Calculated properties

transition-state theory on ωB97M-V//r2SCAN+rVV10 run on amorphous HfO2 surface with an OH density of 6.7 nm⁻², reaction O-H* + HfCp(NMe2)3 → O-Hf(C5H5)(NMe2)2* + HNMe2 (HfCp(NMe2)3 = (cyclopentadienyl)tris(dimethylamido)hafnium) at a full inhibitor layer of trimethoxy(phenyl)silane (bound by SiPh(OMe)3 + H* → SiC8H11O2* + CH4O; 2.5 per nm²), in-plane cell area 1.19 nm², pressure of the gas 10 Pa (remark: not checked against measurements; a structure isn't fully relaxed; from a constrained structure, not a true saddle; one patch of a glass that a learned potential made; with estimated vibrations) finished: log10 of the rate constant of the reaction from the adsorbed state in s⁻¹ (250 °C) = -46.4
transition-state theory on optB88-vdW//r2SCAN+rVV10 run on bare Mo(110), reaction Mo(CO)6 → Mo(CO)5* + CO* at a full inhibitor layer of C6H6 (bound by C6H6 → C6H5* + ½ H2; 2.6 per nm²), 1.54 nm² cell, gas at 10 Pa (remark: not checked against measurements; from a constrained structure, not a true saddle; the inhibitors move aside, over an unknown barrier; the rate leaves out the wait in a deeper state, so may be far too fast; the top is only an upper limit; the top may be a constrained point on the way into the layer; with estimated vibrations) finished: log10 of the net rate per site in s⁻¹, ignoring competing reactions (150 °C) = -3.2, log10 of the net rate per site in s⁻¹, ignoring competing reactions (250 °C) = -3.2, log10 of the net rate per site in s⁻¹, ignoring competing reactions (350 °C) = -3.2
r2SCAN+rVV10 run on clean W(110), Hf(NO3)4 adsorbed on a full inhibitor layer of aniline (bound by aniline → C6H6N* + ½ H2; 2.7 per nm²), 1.48 nm² of surface per supercell (remark: not checked against measurements; the adsorbed precursor is ionized, so this holds only at about one per cell) finished: molecular adsorption energy (negative if bound) = -1.22 eV
optB88-vdW//r2SCAN+rVV10 run on NH2-functionalized α-cristobalite SiO2(101) (4.9 groups nm⁻²), reaction Mo(CO)6 → MoC6O6(NH2)* (in which the surface's Si-N bond parts, with what it took from the surface in brackets), 1.63 nm² of surface per supercell (remark: not checked against measurements; the slab has a lower form; the surface is metastable, as it has a lower form) finished: reaction energy (from the separated reactants to the adsorbed products) = -0.48 eV
optB88-vdW//r2SCAN+rVV10 run on bare Cu(111), reaction [C6H6O3P]* + HfCl4 → Cl* + [C6H6O3P]HfCl3* at a full inhibitor layer of phenylphosphonic acid (bound by PhPO3H2 → PC6H6O3* + ½ H2; 4.7 per nm²), 1.48 nm² cell (remark: not checked against measurements; a higher saddle may lie on the way; from a constrained structure, not a true saddle; includes a rearrangement of the surface) finished: transition-state energy (relative to the separated reactants) = 0.84 eV, activation barrier (from the adsorbed state) = 1.35 eV
transition-state theory on optB88-vdW//r2SCAN+rVV10 run on clean (100)-oriented TiN surface, reaction MoO2Cl2 → MoO2Cl* + Cl* at a full inhibitor layer of iodoethane (bound by EtI → C2H5* + I*; 1.7 per nm²), less one molecule per cell,, in-plane cell area 1.78 nm², pressure of the gas 10 Pa (remark: not checked against measurements; an unconfirmed saddle; its electronic state is in doubt; the product can fall back, so it assumes a further step that takes 1 s; with estimated vibrations) finished: log10 of the net rate per site in s⁻¹, ignoring competing reactions (250 °C) = -8.9, log10 of the net rate per site in s⁻¹, ignoring competing reactions (400 °C) = -6.7, log10 of the net rate per site in s⁻¹, ignoring competing reactions (550 °C) = -5.2
rev-vdW-DF2//r2SCAN+rVV10 run on ruthenium (0001) surface with an ordered (2×2) oxygen adlayer in hcp hollows at 1/4 monolayer coverage, reaction MoO2Cl2 → MoO2Cl* + Cl* at a full inhibitor layer of aniline (bound by aniline → C6H6N* + ½ H2; 4.0 per nm²), 1.76 nm² of surface per supercell (remark: not checked against measurements; from a constrained structure, not a true saddle; the inhibitors move aside, over an unknown barrier; the top may be a constrained point on the way into the layer) finished: transition-state energy (relative to the separated reactants) = 0.77 eV, activation barrier (from the adsorbed state) = 1.34 eV
r2SCAN+rVV10 run on amorphous MoO3 slab with 4.1 OH per nm², standing in for the native oxide on Mo, on which O-H* + MoO2Br2 → O-MoO2Br* + HBr has taken place, reaction MoO2Br* + H2 → (MoO2Br·H2)* (with its H-H bond parted), 1.46 nm² of surface per supercell (remark: not checked against measurements; one patch of a glass that a learned potential made; the path was followed in a higher electronic state; the precursor's own reaction is doubtful) finished: reaction energy (from the separated reactants to the adsorbed products) = -0.99 eV
ωB97M-V//r2SCAN+rVV10 run on amorphous Al2O3 surface with an OH density of 7.2 nm⁻², reaction SiH3Cl → SiH3* + Cl* (with one of the surface's OH pulled off it and onto the Si in the product's settled form, so that the unit has no bond to the surface), 1.11 nm² of surface per supercell (remark: not checked against measurements; a product has no bond to the surface, and might desorb; one patch of a glass that a learned potential made; the slab has a lower form) finished: reaction energy (from the separated reactants to the adsorbed products, with the surface annealed) = -1.05 eV
transition-state theory on rev-vdW-DF2//r2SCAN+rVV10 run on H-passivated Ge(100)-2×1 with each dimer atom bonded to one H, reaction aniline → NHPh* + H* (by N-H scission), in-plane cell area 1.28 nm², pressure of the gas 10 Pa (remark: this method missed its lab check on sticking probabilities) finished: Arrhenius activation energy of the reaction from the adsorbed state (250 °C) = 0.97 eV, log10 of the rate constant of the reaction from the adsorbed state in s⁻¹ (250 °C) = 2.1, log10 of the reverse rate constant in s⁻¹ (250 °C) = 6.9, log10 of the forward rate per site in s⁻¹, ignoring the reverse reaction (250 °C) = -7.2
rev-vdW-DF2//r2SCAN+rVV10 run on hydroxylated hexagonal La2O3(0001) (10.0 OH/nm²), reaction Ru(dmbd)(CO)3 → Ru(dmbd)(CO)2* + CO (Ru(dmbd)(CO)3 = tricarbonyl(2,3-dimethylbutadiene)ruthenium), 1.20 nm² of surface per supercell (remark: not checked against measurements; the slab has a lower form; the surface has many forms, and lower ones may exist) finished: reaction energy (from the separated reactants to the adsorbed products) = 0.10 eV, reaction energy (from the separated reactants to the separated products) = 0.31 eV, desorption energy of the gaseous product = 0.21 eV
r2SCAN+rVV10 run on disordered RuO2 on Ru(0001) with an OH density of 3.8 nm⁻² (ruthenium native-oxide model), reaction O-H* + Ru(EtCp)2 → O-Ru(EtCp)* + EtCpH (Ru(EtCp)2 = bis(ethylcyclopentadienyl)ruthenium), 1.57 nm² of surface per supercell (remark: not checked against measurements; one patch of a glass that a learned potential made) finished: reaction energy (from the separated reactants to the adsorbed products) = -0.55 eV, reaction energy (from the separated reactants to the separated products) = 1.35 eV, reaction energy (from the separated reactants to the separated products, with the surface annealed) = 0.84 eV, desorption energy of the gaseous product = 1.90 eV
rev-vdW-DF2//r2SCAN+rVV10 run on β-phase Si3N4 (0001) facet with areal densities [Cl] = 6.0 nm⁻² and [NH] = 6.0 nm⁻², tricarbonyl(2,3-dimethylbutadiene)ruthenium adsorbed, 1.50 nm² of surface per supercell (remark: not checked against measurements) finished: molecular adsorption energy (negative if bound) = -0.41 eV